DFT results

Formula & Symmetry & Case & Theory & Remark & Result \\
\hline
a-In-Zn-O (cation ratio In:Zn = 5:1) & - & In atom (bonded to 7 O; to 6 O without the defect; 3.93 Å from the defect) at an O vacancy holding two H (charge 0; as two H on metals; the missing O was bonded to 3 In; nearest metals In at 2.0 Å, In at 2.1 Å, In at 2.3 Å, In at 2.8 Å and In at 3.3 Å) & r2SCAN meta-GGA & such values missed their lab check, which had only other elements; a learned potential made the glass & quadrupole coupling C_Q of ¹¹⁵In 93 MHz; field-gradient asymmetry η 0.79 \\
hexagonal SiC (4H, P6₃mc) with 1.0×10²¹ B atoms/cm³ occupying 2.08% of the Si positions & - & periodic supercell, dopant charge state q = 0, h site next to 4 C, undoped r2SCAN cell parameters, site point group 3m, SOC not included & HSE06 on r2SCAN geometries & not checked against measurements; another form is close in energy, and other methods may prefer it & shift of the valence band edge on doping (aligned at the host's cores) 0.173 eV; spectral weight kept by the valence band edge 96 %; share of the valence band edge on B 1.2 %; shift of the conduction band edge on doping (aligned at the host's cores) 0.091 eV; spectral weight kept by the conduction band edge 99 %; share of the conduction band edge on B 0.1 % \\
a-In-Ga-O (cation ratio In:Ga = 1:5) & - & In atom (bonded to 5 O; 3.51 Å from the defect) at an O vacancy holding one H (charge -1; as H on metal; the missing O was bonded to 1 In and 3 Ga; nearest metals Ga at 1.5 Å, Ga at 2.1 Å, Ga at 2.1 Å, In at 2.3 Å and In at 3.5 Å) & HSE06 on r2SCAN geometries & such values missed their lab check, which had only other elements; a learned potential made the glass; metals trap two of the electrons, and in HSE06 such forms are almost never as stable as charge +1 & quadrupole coupling C_Q of ¹¹⁵In -159 MHz \\
(0001) face of ruthenium with 25% of its hcp hollows filled by oxygen in a 2×2 superstructure & - & surface O atom (bonded to 2 Ru, and to Hf of the adsorbate; 0.5 Å above the adsorbate-free surface's top heavy atom) beside intact adsorbed HfI4, adsorbed at a surface density of 0.99 × 10¹⁴ per cm² & RPBE ΔSCF on r2SCAN+rVV10 geometries & its lab check passed, but had no case like this; partly dissociated, with a bond stretched by over 18%; a bond of the surface opens & core-level O 1s binding energy (from the Fermi level, calibrated to one measured line) 530.03 eV \\
adsorbed CH$_3$O on the Si-terminated (112) surface of tetragonal WSi$_2$ & - & A = 1.24 nm² & RPBE//rev-vdW-DF2 & not checked against measurements; the surface itself rearranges; may be far too high, as forms that rebuild the surface were set aside & mean formation energy per adsorbate (11.3 per nm², against CH4(g), H2O(g) and H2(g)) 1.36 eV \\
MoC & P$\bar{6}$m2 & cobalt diffusion via vacancies, substitutional on the C site, paired with V_C & RPBE on r2SCAN geometries & not checked against measurements & solute-vacancy binding energy (positive if they attract) 0.66 eV \\
OSG (SiCOH) with one methyl group per three Si atoms (modeled as Si$_{30}$C$_{10}$O$_{55}$H$_{30}$) & - & one Cl2 molecule, at the bottleneck of one simulation cell, centered 0.96 Å from the nearest atom of the unperturbed glass, shortest guest–host contact Cl···H 2.58 Å & r2SCAN on r2SCAN+rVV10 geometries & not checked against measurements; the glass is a bond-switching model; a lower path may be missing & barrier to permeation (highest point of the easiest path through the glass, relative to the free gas) 0.80 eV; barrier to diffusion (highest point of the easiest path through the glass, relative to the lowest site) 1.04 eV \\
bare (110) face of NiAl & - & C atom (in CF; bonded to F, and to 2 Ni and 2 Al of the surface) of reacted CF2 (split into CF (on Al and Ni) and F (on Al)), adsorbed at a surface density of 1.08 × 10¹⁴ per cm² & PBEsol ΔSCF on r2SCAN+rVV10 geometries & not checked against measurements; other products may be lower & core-level C 1s binding-energy shift (relative to C bonded to 2 F in gaseous CF2, after adding the adsorbate-free surface's work function) -8.59 eV \\
P in place of one Ni atom 0.3 Å below the Ni/Si-terminated NiSi(111) surface & - & axes b < a < c, P relaxes off the site & r2SCAN+rVV10 on rescaled rev-vdW-DF2 geometries & the same calculation in rev-vdW-DF2 missed its lab check on pure metals & substitution energy (P taken from gaseous PH3 minus 3/2 H2, Ni returned to ferromagnetic solid Ni) 0.19 eV; segregation energy (from the like site 4.0 Å deep, negative if this site is favored) -2.40 eV \\
interstitial H near the interface of SiO$_2$ with the polar 4H-SiC faces, (0001) and (000-1) & - & 4.1 Å into the amorphous SiO2 from interface 2, the C face, (000-1), of 4H-SiC against SiO2, bonded to 1 O at charge +1, bonded to 1 Si at charge -1 & TASK & one site in one model; the same calculation in HSE06 missed its lab check & transition level above valence band of 4H-SiC (+1/-1) 2.21 eV \\
quartz-type GeO$_2$ & - & ruthenium substitutional on germanium & r2SCAN with HSE06 band edges & - & lowest stable charge -2 e \\
Ta(NtBu)(NEt2)3 adsorbed on TiN(111), with a full layer of O in the places of the next N, and H on one O in three & - & coverage 0.62 per nm², reacted: TaC16H40N4 (with H from the surface, unbound) & r2SCAN+rVV10 & not checked against measurements; an idealized termination; other products may be lower & reactive adsorption energy from the gas (negative if exothermic) -1.94 eV \\